{"formula": "anti-CdI2-type Ti2O", "sg": "P-3m1", "case": "+0.5% biaxial strain in the (0001) plane", "xc": "GFN1-xTB (tight binding)", "volume [Å³ per atom]": 12.6}
{"formula": "Mg₄SSeTe₂", "sg": "No. 111", "case": "ε_biax = -1% in the (001) plane", "xc": "DFT (LDA)", "volume [Å³ per atom]": 27.4}
{"formula": "InSrGe", "sg": "No. 62", "case": "uniaxial strain ε = +2% along [100]", "xc": "MACE-MPA-0 (machine-learned potential)", "energy relative to the unstrained cell [meV/atom]": 1.657, "uniaxial stress, positive in tension [GPa]": 0.941}
{"formula": "NbV₂TiO₈", "sg": "No. 35", "xc": "DFT-PBEsol", "energy of formation [eV per atom]": -2.71}
{"formula": "rock-salt VN", "sg": "Fm-3m", "lab value": "VN (B1, Fm-3m): bulk modulus = 268 GPa (film on MgO substrate, may not reflect bulk value)", "xc": "DFT (LDA)", "bulk modulus [GPa]": 364}
{"formula": "Ru₉Nb₂Ta", "sg": "No. 65", "case": "ε_biax = +0.8% in the (100) plane", "xc": "PET-OMat-S (machine-learned potential)", "energy relative to the unstrained cell [meV/atom]": 2.768, "mean in-plane stress, positive in tension [GPa]": 3.651}
{"formula": "Sn₃ZnO₄", "case": "atomically thin sheet, lattice fixed to that of CdSn₃O₄", "xc": "DFT (r2SCAN)", "remark": "doubtful", "electron affinity [eV]": 2.61}
{"formula": "Ca₄PNbS₈", "sg": "No. 12", "xc": "DFT-PBE", "lowest optical phonon at the zone centre (negative if imaginary) [cm⁻¹]": -442.6}
{"formula": "GeSb₂S₄", "sg": "No. 119", "xc": "AM05", "energy of formation [eV per atom]": -0.13}
{"formula": "CoRu", "sg": "No. 12", "xc": "DFT-PBEsol", "density of states within about 0.2 eV of the Fermi level [states/eV per atom]": 1.299, "mean Fermi velocity [10⁵ m/s]": 3.071, "spin polarisation near the Fermi level [%]": 8.10, "largest spin moment on one atom [μB]": 0.962}
{"formula": "cubic La₂O₃", "sg": "No. 206", "lab value": "La2O3 (C-form, Ia-3): optical gap = 5.6 eV (film, onset of strong absorption, UV absorption edge)", "xc": "DFT-PBE", "calculated band gap [eV]": 3.57}
{"formula": "TaHfSr₂O₆", "sg": "No. 123", "xc": "SevenNet-0 (machine-learned potential)", "bulk modulus [GPa]": 162}